At the DFT-r2SCAN level, cubic TiCrNiAl in F-43m, #216 (remark: without LO-TO splitting) shows a maximum zone-center phonon frequency (no LO-TO splitting) of 321 1/cm.

At the DFT-r2SCAN level, PtNi2Co3 in P4/mmm shows a DOS within ~0.2 eV of EF of 0.908 states/eV per atom, a spin polarisation in the vicinity of the Fermi level of -66.30 % and a maximum site-projected spin moment of 2.060 μB.

At the r2SCAN+D3(BJ) level, triclinic NaAuCdSiS2Se2 in P1, #1 shows an orientationally averaged effective hole mass (harmonic average) of 1.925 m_0.

At the SevenNet-l3i5 (machine-learned potential) level, hexagonal WNi3 in P63/mmc, #194 shows a Hill shear modulus of 64.02 GPa, a Hill-averaged Young's modulus of 176.8 GPa, a total energy with respect to the I4/mmm structure of 21.62 meV atom⁻¹, a Hill-averaged Poisson ratio of 0.381, a polycrystalline longitudinal sound velocity of 5.158 km s⁻¹ and a transverse elastic wave velocity in the polycrystal of 2.261 km s⁻¹.

According to rMS-RPBEl, orthorhombic AgPt3 in Pmmm, #47 has a DOS within ~0.2 eV of EF of 1.257 states/eV per atom and a Fermi-surface average of vF of 3.144 10⁵ m/s.

At the MACE-MPA-0 (machine-learned potential) level, orthorhombic Ga3InP3Sb in Amm2, #38 shows a minimum optical phonon frequency ω_min at the Γ point (imaginary modes negative) of 53.87 1/cm.

At the DFT-PBEsol level, rhombohedral Al5N2P2Sb in R3m, #160 (ε = +2.25% along [11-20], all other strain components zero) (remark: doubtful) shows a DOS within ~0.2 eV of EF of 0.209 states/eV per atom.

At the PBEsol+DMFT level, trigonal Co2NiSi6 in P-3m1, #164 shows a calculated bandgap energy of 0.0 eV.

At the AK13 level, rhombohedral CaTlSeCl in R3m, #160 shows an electron effective mass of 2.02 m_0.

At the DFT-r2SCAN level, monoclinic In3GaN3Sb in Cm, #8 shows a calculated bandgap energy of 0.0 eV.

At the DFT-HSE06 level, orthorhombic SrMg2Ti2O7 in Imm2, #44 (uniaxial [100] strain of -2%) shows a calculated bandgap energy of 3.9 eV.

At the DFT-HSE06 level, orthorhombic Hg3Zn2Se2Te3 in Imm2, #44 shows an electron effective mass of 0.04 m_0.

At the DFT-PBEsol level, HfTi2NbN4 in P3m1 shows a DOS within ~0.2 eV of EF of 0.439 states/eV per atom, a Hill shear modulus of 160.2 GPa, a Hill-averaged Young's modulus of 407.1 GPa, a single-crystal elastic constant C11 of 558.3 GPa, a single-crystal elastic constant C12 of 170.7 GPa and a single-crystal elastic constant C13 of 146.7 GPa.

At the r2SCAN+D3(BJ) level, trigonal Ga3Al3Te2SeS3 in P31m, #157 (remark: doubtful) shows an orientationally averaged effective hole mass (harmonic average) of 0.348 m_0.

At the r2SCAN+D4 level, tetragonal InGa4As5 in I-4m2, #119 shows a volume per atom of 24 Å3/atom.

At the MACE-MPA-0 (machine-learned potential) level, orthorhombic Sr4SbAs in Cmcm, #63 shows a heat of formation of -0.8 eV/atom.

According to DFT-PBEsol, TiPtGe in P-6m2 has a calculated bandgap energy of 0.0 eV.

At the DFT-PBEsol level, hexagonal V4In3 in P6/mmm, #191 (lattice fixed to that of Ti4In3) shows a minimum optical phonon frequency ω_min at the Γ point (imaginary modes negative) of -41.42 1/cm.

At the r2SCAN+D3(BJ)-ATM level, KYS2 in R-3m (+1% biaxial strain in the (11-20) plane) shows a minimum optical phonon frequency ω_min at the Γ point (imaginary modes negative) of 104.8 1/cm, a mean high-frequency relative permittivity of 4.422 and a long-wavelength index of refraction (isotropic average) of 2.103.

At the MS1 level, orthorhombic copper(I) dicyanamide in Cmcm, #63 (remark: doubtful) shows an orientationally averaged effective hole mass (harmonic average) of 5.402 m_0.

According to DFT-r2SCAN, tetragonal LuScAs2O8 in I-4m2, #119 (shear strain of +4.5% between the [001] and [100] directions) has a strain-induced change in total energy of 6.055 meV atom⁻¹ and a shear stress σs of 3.562 GPa.

According to AM05, Pb4Hg2SnTe7 in R3m has a calculated bandgap energy of 0.0 eV.

At the DFT-HSE06 level, cubic HfFeIrIn in F-43m, #216 ((110) in-plane biaxial strain of -1.2%) shows a volume per atom of 16 Å3/atom.

According to DFT-PBEsol, trigonal RaP2O6 in P-31m, #162 has a static dielectric constant κ of 10.